Computed values

FeIr3Zn2 [Cmmm]; PET-OMat-S (machine-learned potential) (remark: without LO-TO splitting); highest Γ-point phonon frequency 247 cm^-1
Al₆Ir₅Rh [Cmmm]; SevenNet-0 (machine-learned potential) (remark: without LO-TO splitting); highest Γ-point phonon frequency 399 cm^-1